{"compound": "corundum-type Lu2S3", "method": "HSE06@PBE", "calculated band gap [eV]": 3.57, "measured": "band gap = 3.18 eV (corundum)"}
{"compound": "Zn2GeSiN4", "space_group": "Pc, #7", "system": "+2.4% uniaxial strain along [001]", "method": "DFT-PBEsol", "calculated band gap [eV]": 2.57}
{"compound": "Ge4SSe2Te", "space_group": "Pm, #6", "method": "HSE06@PBE", "calculated band gap [eV]": 1.08}
{"compound": "LiAg2Ga", "space_group": "Fm-3m, #225", "system": "on the lattice of LiAg2Al", "method": "r²SCAN+D3(BJ)", "calculated band gap [eV]": 0.00}
{"compound": "FeWN2", "space_group": "P-6m2, #187", "system": "+1.5% shear strain between [11-20] and [0001]", "method": "DFT-PBEsol", "calculated band gap [eV]": 0.00}
{"compound": "Si2GeO6", "space_group": "C222, #21", "method": "PBEsol+D3", "calculated band gap [eV]": 4.45}
{"compound": "Ge2SbAlTe5", "space_group": "P3m1, #156", "system": "at 1.5 GPa", "method": "r²SCAN+rVV10", "calculated band gap [eV]": 0.00}
{"compound": "AlPO4", "space_group": "P21, #4", "method": "MS2", "calculated band gap [eV]": 5.91, "measured": "AlPO4 (phase not stated): optical gap = 8.1 eV"}
{"compound": "SnGe2", "space_group": "P-6m2, #187", "system": "+1% biaxial strain in the (0001) plane", "method": "DFT-PBEsol", "calculated band gap [eV]": 0.00}
{"compound": "ordered Na1.5Li1.5P", "space_group": "P3m1, #156", "method": "HSE06@PBE", "calculated band gap [eV]": 1.81}
{"compound": "Hg2AsI", "space_group": "P3m1, #156", "method": "DFT-PBE", "calculated band gap [eV]": 0.00}
{"compound": "ordered Mg0.5Zn0.5O", "space_group": "R3m, #160", "system": "-1.2% biaxial strain in the (0001) plane", "method": "PBEsol+D3(BJ)", "calculated band gap [eV]": 1.67, "measured": "Mg0.5Zn0.5O (alloy): band gap = 4.5 eV (film, metastable solid solution)"}
{"compound": "Nb3ZrO8", "space_group": "I-42m", "system": "-0.75% biaxial strain in the (110) plane", "method": "DFT-PBEsol", "calculated band gap [eV]": 0.00}
{"compound": "TaMo2W4Al", "space_group": "P4/mmm", "method": "LDA (VWN)", "calculated band gap [eV]": 0.00}
{"compound": "InBN2", "space_group": "P-6m2, #187", "method": "PBE0", "calculated band gap [eV]": 0.00}
{"compound": "Ge2As2Te5", "space_group": "P-3m1, #164", "system": "+1.5% uniaxial strain along [11-20], other dimensions held", "method": "HSE06@PBE", "remark": "doubtful: the step to a band edge, which was taken from another method's bands, may not hold here", "calculated band gap [eV]": 0.54}
{"compound": "Sr2ZrHfO6", "space_group": "P4mm, #99", "method": "HSE06@PBE", "calculated band gap [eV]": 5.39}
{"compound": "GeO", "space_group": "P4/nmm, #129", "system": "at 1 GPa", "method": "HSEsol", "calculated band gap [eV]": 1.31}
{"compound": "VNbCB", "space_group": "R3m, #160", "system": "+1% uniaxial strain along [0001]", "method": "r²SCAN+rVV10", "calculated band gap [eV]": 0.00}
{"compound": "Ta2Mo2S7Se", "space_group": "P3m1, #156", "system": "+1.5% biaxial strain in the (0001) plane, other dimensions held", "method": "PBE+D3(BJ)", "calculated band gap [eV]": 0.00}
{"compound": "ordered Hf0.6Zr0.4N", "space_group": "R-3m, #166", "method": "WC", "calculated band gap [eV]": 0.00}
{"compound": "cubic LaAlO3", "space_group": "Pm-3m, #221", "system": "+1.2% biaxial strain in the (111) plane", "method": "GW (G0W0 from PBE)", "calculated band gap [eV]": 4.71, "measured": "unstrained LaAlO3 (amorphous): band gap = 5.6 eV"}
{"compound": "Li4Cl3Br", "space_group": "C2/m", "system": "+1.2% biaxial strain in the (010) plane", "method": "PBE0@PBE", "calculated band gap [eV]": 7.43}
{"compound": "Ag3AsO3", "space_group": "R3c, #161", "system": "+1% biaxial strain in the (0001) plane", "method": "DFT-PBEsol", "calculated band gap [eV]": 1.93}
{"compound": "LiSbS2", "space_group": "C2/c, #15", "method": "r²SCAN+D3(BJ)", "calculated band gap [eV]": 0.33}
{"compound": "Hf2TiN3", "space_group": "C2/c, #15", "method": "rVV10", "calculated band gap [eV]": 0.00}
{"compound": "Ba4TiSnO8", "space_group": "C2/m, #12", "method": "WC", "calculated band gap [eV]": 2.83}
{"compound": "B6N5P", "space_group": "Cm", "method": "revPBE", "calculated band gap [eV]": 1.51}
{"compound": "2H-SiC", "method": "WC", "calculated band gap [eV]": 2.16, "measured": "band gap = 3.33 eV (2H, indirect, exciton gap)"}
{"compound": "ordered Ba0.5Sr0.5F2", "space_group": "P4/nmm, #129", "system": "+1% biaxial strain in the (001) plane", "method": "DFT (LDA)", "calculated band gap [eV]": 6.64}
{"compound": "Sc5Si3", "space_group": "P63/mcm, #193", "system": "on the lattice of Sc5Ge3", "method": "DFT-PBE", "calculated band gap [eV]": 0.00, "measured": "unstrained Sc5Si3 (P63/mcm): band gap = 0 eV (metallic, no gap)"}
{"compound": "ReMn5Pt2", "space_group": "P4/mmm, #123", "system": "+3% biaxial strain in the (001) plane", "method": "r²SCAN+rVV10", "calculated band gap [eV]": 0.00}